When an ordered monolayer of the thiol C2H6S (R-SH → RS* + ½ H2, R = ethyl) on pristine (111) facet of Cu (molecules packed at 4.55 per nm², 1 to a cell) is calculated with rev-vdW-DF2 (remark: this kind of calculation missed its lab check; without the metal adatoms that real thiolates bind; such changes were mostly too negative), the work function shift relative to the uncoated surface is -1.28 eV.